Boltzmann equation in r²SCAN+U, with Zn's mass set to 40 gives ZnNi3O4 (Pm-3m) (temperature: 300, grain: 20, mass of: Zn, mass: 40.0) a mean phonon Γ/ω at 300 K (r2SCAN+U BTE, atomic mass of one species altered) of 1.78 %, a fraction of κ_L due to wave-like tunneling at 300 K from the r2SCAN+U Boltzmann transport equation with one element's atomic mass altered of 1.83 %, a four-phonon scattering fraction for heat-carrying phonons at 300 K (BTE, r2SCAN+U, one element's mass changed) of 8.6 % and a phonon MFP at 50% κ_L accumulation at 300 K from the r2SCAN+U BTE with the atomic mass of one element modified of 262.5 nm.
Measurements on HfTiO4 (orthorhombic, Pbcn) find an optical gap of 3.42 eV (film, annealed, indirect allowed transition, XPS Hf:Ti 0.38:0.62, optical absorption). HSE06 predicts that HfTiO4 (P-1) has a computed bandgap energy of 4.93 eV.
r2SCAN predicts that the Li3In2GaTe6(1 0 6) surface (I-42d) has a surface energy σ of 0.35 J/m2.
r2SCAN gives Ba2Ta6Nb9O32 (R-3) (remark: the magnetic order is undecided) a site magnetic moment (max.) of 0.07 μ_B, a magnetisation μ_0M of 0.01 T and a magnitude of the spin polarization at the Fermi level of 10 %.
r²SCAN+rVV10 gives Sc2Si2O7 (P43212) an enthalpy of formation of -3.47 eV/atom.
r2SCAN gives the Ag2RhIrS4(01-12) surface (P-3m1) a surface energy σ of 0.86 J/m2.
r²SCAN+rVV10 gives the (01-12) surface of Na2SO3 (P-3) a surface energy σ of 0.58 J/m2.
r2SCAN gives SmPd5Ag4 (Cmmm) an intrinsic resistivity at 300 K of 6.2 μΩ cm.